We ran r2SCAN + T-matrix and Boltzmann transport on the P_Si defect in β-silicon nitride (defects of charge +1 at 1×10²⁰ cm⁻³, no scattering by free electrons or holes, mean over crystal directions) (remark: this method missed its lab check on dopants that give free carriers; the defect's scattering is probably a little low; this method makes the pure crystal's conductivity far too high) and found that its extra thermal resistivity at T = 300 K is 0.43 m K/kW.